Calculated properties

Formula	Symmetry	Theory	Result
Hf2Co3Zn2	C2/m, No. 12	r2SCAN meta-GGA	electrons per atom (filled shells, Hf 5d) 3.4; band centre from the Fermi level (filled shells, Hf 5d) -2.58 eV; electrons per atom (filled shells, Co 3d) 7.9; band centre from the Fermi level (filled shells, Co 3d) -2.24 eV; electrons per atom (filled shells, Zn 3d) 9.9; band centre from the Fermi level (filled shells, Zn 3d) -7.46 eV
Zr4Ge3Si	Pm, No. 6	r2SCAN meta-GGA	resistivity times mean free path along worst axis 45.4 ×10⁻¹⁶ Ω m²
Sc4TaRh5	P4/mmm, No. 123	r2SCAN meta-GGA	states at Fermi level with spin-orbit coupling 0.53 per eV per atom; cohesive energy with spin-orbit coupling 5.90 eV/atom
K2GeS6O21	P-3, No. 147	r2SCAN meta-GGA	electrons per atom (filled shells, K 3p) 6.0; band centre from the valence band top (filled shells, K 3p) -10.23 eV; electrons per atom (filled shells, Ge 4s) 0.6; band centre from the valence band top (filled shells, Ge 4s) -10.48 eV; electrons per atom (filled shells, Ge 4p) 1.1; band centre from the valence band top (filled shells, Ge 4p) -7.59 eV
VMo4	C2/m	r2SCAN meta-GGA	width of hyperbolic range 0.00 eV; mean interband ε2 from 800 to 2500 nm 36
Cs3La2CeSe6	C2/m, No. 12	r²SCAN+rVV10	net magnetic moment 0.08 μB/atom
Sc2Rh2Zn	C2/c, No. 15	r2SCAN meta-GGA	interband ε2 (0.5 eV) 58; interband ε2 (0.75 eV) 41; interband ε2 (1 eV) 32; interband ε2 (1.25 eV) 26; interband ε2 (1.5 eV) 21; interband ε2 (2 eV) 19
BaCu2S2	I41/amd	r2SCAN meta-GGA	quadrupole coupling size (Cu) 55.7 MHz; highest NQR line (Cu) 28.0 MHz; field gradient Vzz (S) -4.12 ×10²¹ V/m²; field gradient's asymmetry (S) 0.44; quadrupole coupling size (S) 6.91 MHz; highest NQR line (S) 3.56 MHz
Ti6AuGa	Pm-3, No. 200	r2SCAN meta-GGA	log moment slope with log volume 5.85; hydrostatic bulk modulus 130 GPa
C10H16MgO14	P2/m	r²SCAN+rVV10	mean electron effective mass 2.90 m_e
Cu2AuGeS4	I-42m, No. 121	r2SCAN meta-GGA	quadrupole coupling size (Ge) 5.46 MHz; highest NQR line (Ge) 0.910 MHz; field gradient Vzz (S) 11.1 ×10²¹ V/m²; field gradient's asymmetry (S) 0.35; quadrupole coupling size (S) 18.6 MHz; highest NQR line (S) 9.49 MHz
CaNiGeN	P4/nmm, No. 129	r2SCAN meta-GGA	unscreened plasma energy of free electrons 3.35 eV; least unscreened plasma energy over polarisations 2.27 eV; lowest plasmon 13.23 eV; interband onset 0.60 eV; sunlight absorbed by an opaque piece 61 %; daylight through a 10 nm film 42 %